First-principles data

Task: estimate the HSE06 result for HfZnNiAl (space group P63mc).
Answer: formation energy -0.47 eV per atom

Q: What does PBEsol give for SrMn2P2 (space group P-3m1, No. 164)?
A: The formation energy is -0.66 eV per atom.

Q: What does HSE06 give for Y2SiS (space group R-3m, No. 166)?
A: The formation energy is -1.56 eV per atom.

Q: What does PBEsol+SOC give for NbW2Au3 (space group P4/mmm, No. 123) (remark: doubtful: it includes the strain energy of another functional's geometry)?
A: The formation energy is 0.21 eV per atom.

Q: What does r2SCAN give for ordered Mg0.5Hg0.5O (space group R-3m, No. 166)?
A: The formation energy is -1.69 eV per atom.

Q: What does MS2 give for Pd6Ge2S (space group P-62m) (remark: doubtful: it includes the strain energy of another functional's geometry)?
A: The formation energy is -0.40 eV per atom.

Task: estimate the HSE06 result for Ti2MoAl (space group Fm-3m, No. 225) (remark: doubtful: it includes the strain energy of another functional's geometry).
Answer: formation energy -0.36 eV per atom

Q: What does LAK give for La3As2S (space group Immm, No. 71) (remark: doubtful: it includes the strain energy of another functional's geometry)?
A: The formation energy is -2.01 eV per atom.

Task: estimate the LDA result for LaNi2PN (space group Cmcm, No. 63) (remark: doubtful: it includes the strain energy of another functional's geometry).
Answer: formation energy -0.99 eV per atom

Task: estimate the optB88-vdW result for Hg4Se3Te (space group R3m).
Answer: formation energy -0.10 eV per atom

Q: What does LDA give for Rh2PdSb (space group I4/mmm, No. 139)?
A: The formation energy is -0.26 eV per atom.

Q: What does PBEsol give for TiPtRhZn (space group I-4m2, No. 119)?
A: The formation energy is -0.82 eV per atom.

Q: What does PBEsol give for ordered NbTaSi0.25Ge0.75 (space group Amm2, No. 38)?
A: The formation energy is -0.40 eV per atom.

Q: What does PBEsol give for Ba4BiAs3O10 (space group P1)?
A: The formation energy is -2.10 eV per atom.

Task: estimate the LAK result for Hf2NiAl3 (space group R-3m, No. 166).
Answer: formation energy -0.57 eV per atom

Q: What does MS1 give for InSc2Hf (space group P4/mmm, No. 123)?
A: The formation energy is -0.27 eV per atom.

Q: What does r2SCAN give for ZnIn2Te2Se2 (space group C2)?
A: The formation energy is -0.61 eV per atom.

Q: What does TM give for Sn2PbGeSe2Te2 (space group Pm, No. 6) (remark: doubtful: it includes the strain energy of another functional's geometry)?
A: The formation energy is -0.32 eV per atom.

Q: What does r²SCAN+D3(BJ) give for ordered Mg2Si0.5Ge0.5O4 (space group P3m1, No. 156)?
A: The formation energy is -2.80 eV per atom.

Task: estimate the LDA result for SnPtS2Se2 (space group P3m1, No. 156) (remark: doubtful: it relaxed to a cell whose proportions differ from the given one's by over 8%).
Answer: formation energy -0.43 eV per atom

Q: What does AM05 give for Hf4PtZn (space group Cmmm, No. 65) (remark: doubtful: it includes the strain energy of another functional's geometry)?
A: The formation energy is -0.46 eV per atom.

Task: estimate the PBEsol result for ZnCd4S2Se3 (space group Imm2).
Answer: formation energy -0.61 eV per atom

Q: What does PBEsol give for Nb3MoRu2 (space group Cmmm, No. 65)?
A: The formation energy is -0.22 eV per atom.

Task: estimate the RPA@r²SCAN result for NbNi2Si2 (space group I4/mmm).
Answer: formation energy -0.50 eV per atom

Q: What does OFR2 give for Sr2Cu (space group I4/mcm) (remark: doubtful: it includes the strain energy of another functional's geometry)?
A: The formation energy is 0.07 eV per atom.

Q: What does PBEsol give for Hg2Zn4Se3Te3 (space group P3m1, No. 156)?
A: The formation energy is -0.37 eV per atom.

Task: estimate the PET-MAD-S 1.6 (machine-learned potential) result for Pb2BiInS5 (space group Cmc21) (remark: doubtful: it relaxed to a cell whose proportions differ from the given one's by over 8%).
Answer: formation energy -0.65 eV per atom

Task: estimate the BEEF-vdW result for SrMg7O8 (space group P3m1, No. 156).
Answer: formation energy -2.69 eV per atom

Task: estimate the HSE06 result for CaAgZnSi2 (space group I-4m2, No. 119).
Answer: formation energy -0.30 eV per atom

Q: What does SCAN+rVV10 give for Ti6InBi (space group P-6m2)?
A: The formation energy is -0.23 eV per atom.

Task: estimate the PBEsol result for In2AlAs3 (space group P-3m1).
Answer: formation energy -0.11 eV per atom

Q: What does HSE06 give for ordered MgCd1.5Zn0.5Sc (space group P-4m2, No. 115)?
A: The formation energy is -0.26 eV per atom.